Calculated properties

Compound, Space group, System, Method, Result, measured
Al₆NiSr₂O₁₂, R3̄, -, PBE+U, a 7.930 Å; lattice constant c 15.41 Å, -
PbInCo₃S₂, R3̄m, -, DFT-PBEsol, a 5.294 Å; lattice constant c 13.47 Å; volumetric mass density 8.574 g/cm^3; average nearest-neighbor distance 2.295 Å; minimum first-shell distance around Co 2.141 Å; maximum distance from Co to its first-shell neighbors 2.141 Å, -
wurtzite beryllium monoxide, -, "ε_[0001] = +1.6%, uniaxial", DFT-PBEsol, a 2.690 Å; lattice constant c 4.448 Å; volumetric mass density 2.981 g/cm^3; average nearest-neighbor distance 1.648 Å; minimum first-shell distance around O 1.648 Å; maximum distance from O to its first-shell neighbors 1.673 Å, "unstrained BeO (P63mc): density 3.025 g/cm³ (given as relative density); unstrained BeO (wurtzite, P63mc): a = 2.68, c = 4.37 Å"
Cs2InSbBr6, Fm-3m, -, DFT-PBEsol, a 11.50 Å; volumetric mass density 4.283 g/cm^3; average nearest-neighbor distance 3.067 Å; minimum first-shell distance around In 2.956 Å; maximum distance from In to its first-shell neighbors 2.956 Å, -